DFT results

With PBE, we obtain for Al substituting for Zn (site 1 of 2) in Mg3CdZn2O6 (space group P3m1) (1 in 6) a computed widest DOS gap near the Fermi level E_F of 0.696 eV and a computed highest occupied to lowest unoccupied eigenvalue gap of 0.000 eV.

Calculations on the (001) face of α-cristobalite germanium(IV) oxide (space group P4_12_12, tetragonal) (5.5 Å film) with HSE06@PBE yield an electron affinity (EA) of 5.79 eV.

Calculations on Zr_W (next to 4 Ge and 6 Si) in WSiGe (space group Pmmn, orthorhombic) (25% Zr) with r2SCAN yield an a of 3.302 Å, a b of 8.191 Å, a c-axis lattice parameter of 6.638 Å, an average nearest-neighbor distance at the 10-coordinate dopant site of 2.760 Å and a relative change in mean atomic volume of 5.029 %.

Calculations on PtPdSi2 (space group Pmn2_1, orthorhombic) with PET-OMat-S (machine-learned potential) yield a formation energy of -0.61 eV atom⁻¹.

With revPBE, we obtain for Ga2ScInO6 (space group R3) (remark: doubtful: it includes the strain energy of another functional's geometry) an excess enthalpy over a mechanical mixture of R-3 GaInO3 and R-3 GaScO3 of 4.451 meV/atom.

With PBEsol, we obtain for Mn substituting for Ti in TiNbH4 (space group R-3m) (1 in 4) a substitutional energy of 1.71 eV.

With rSCAN, we obtain for the (11-20) surface of AlB2P2Sb (space group P3m1) (7.2 Å film) an ionisation energy of 5.13 eV.

With PBE, we obtain for V_Ti^0 in Ti2HfCN2 (space group I4/mmm, tetragonal) (30-atom cell, from the pure elements) (remark: doubtful: it includes the strain energy of another functional's geometry) a ΔE_f of 3.59 eV.

Calculations on the (001) surface of CdCl2 (space group Pnnm) (9.7 Å film) with rSCAN yield an ionisation energy of 7.72 eV.

Calculations on the (110) face of α-caesium chloride (space group Pm-3m, cubic) (5.7 Å film) with r2SCAN yield an electron affinity (EA) of 0.53 eV.

With PBEsol, we obtain for ScGaO3 (space group R3c, rhombohedral) an average volume per atom of 10.6 Å^3/atom.

Calculations on N_i^0 in RbC2N3 (space group Pbcm, orthorhombic) (24-atom cell, from the pure elements) with PBE (remark: doubtful: it includes the strain energy of another functional's geometry) yield a ΔE_f of 2.35 eV.

With HSE06, we obtain for V substituting for Sn (site 1 of 2) in Sn3GeO8 (space group C2/m) (1 in 12) a computed widest DOS gap near the Fermi level E_F of 3.104 eV, a computed highest occupied to lowest unoccupied eigenvalue gap of 3.104 eV, a total spin moment per cell of 1 μB and a highest spin moment of any atom of 0.823 μB.

With PET-OMAD-S (machine-learned potential), we obtain for Si5C4Ge (space group Cm, monoclinic) a VRH shear modulus G of 129.8 GPa, a Young's modulus (Voigt–Reuss–Hill average) of 311.7 GPa, a Poisson's ratio (Hill) of 0.200 and an empirically estimated Vickers hardness of 19.61 GPa.

With SevenNet-l3i5 (machine-learned potential), we obtain for HfTaO4 (space group R-3m, rhombohedral) a formation energy of -2.89 eV atom⁻¹.

With r2SCAN, we obtain for the (110) surface of rock-salt PbSe (space group Fm-3m) (13.1 Å film) (remark: doubtful: it includes the strain energy of another functional's geometry) an E_surf of 0.34 J m-2.

Calculations on the (11-20) face of Ge3Si3C2 (space group P3m1, trigonal) (6.7 Å film) with PBEsol yield an E_surf of 0.68 J m-2.

With PBE, we obtain for the (001) surface of CaMgSi (space group Pnma) (12.4 Å film) an ionisation energy of 2.64 eV.

With PBE, we obtain for V_Si^0 in thortveitite-type YPS (33-atom cell, from the pure elements) a ΔE_f of 15.42 eV.

Calculations on Ag substituting for Co in Co (space group Fm-3m) (1 in 27) with PBE yield an a of 3.544 Å, an average nearest-neighbor distance at the 12-coordinate dopant site of 2.577 Å and a relative change in mean atomic volume of 2.192 %.

Calculations on the (10-10) surface of TaMoN2 (space group P-3m1) (9.9 Å film) with PBEsol yield a N(E) within ~0.2 eV of E_F of 0.406 states/eV per atom.

Calculations on the (111) face of L12 NbZn3 (4.5 Å film) with r2SCAN (remark: doubtful: it includes the strain energy of another functional's geometry) yield an E_surf of 1.68 J m-2.

Calculations on the (11-20) face of GaAlAsSb (space group P3m1, trigonal) (8.5 Å film) with PBE yield an electron affinity (EA) of 3.92 eV.

Calculations on the (11-20) surface of BeZn3S3Se (space group P3m1) (5.6 Å film) with HSE03 yield an electron affinity (EA) of 3.12 eV.

Calculations on the (10-10) surface of MnCu (space group R-3m) (3.5 Å film) with rev-vdW-DF2 (remark: doubtful) yield an E_vac − E_F of 4.57 eV.

Calculations on a free-standing 2D crystal of WMoO6 (space group Pm, monoclinic) (2 layers) with rev-vdW-DF2 (remark: doubtful) yield an ionisation energy of 9.02 eV.

With PBEsol, we obtain for the (001) face of monoclinic zirconium(IV) oxide (7.8 Å film) an ionisation energy of 7.17 eV.

With revPBE, we obtain for the (010) face of monoclinic caustic soda (8.4 Å film) (remark: doubtful: it includes the strain energy of another functional's geometry) an E_surf of 0.32 J m-2.

With PBE, we obtain for Ti3Co3SiGe2 (space group P-6, hexagonal) a N(E) within ~0.4 eV of E_F of 0.767 states/eV per atom, a spin polarization near the Fermi level of 3.09 % and a highest spin moment of any atom of 0.177 μB.

With PBE, we obtain for a (001) thin film of CdIn2 (about 8 Å thick ({111} on the underlying cubic axes)) an E_vac − E_F of 4.07 eV.

With r2SCAN, we obtain for the (11-20) surface of PbSb2O6-type CaSb2O6 (space group P-31m) (5.3 Å film) an E_surf of 1.28 J m-2.

Calculations on a free-standing 2D crystal of tantalum disulphide (TaS2) with PBEsol yield an E_vac − E_F of 5.07 eV.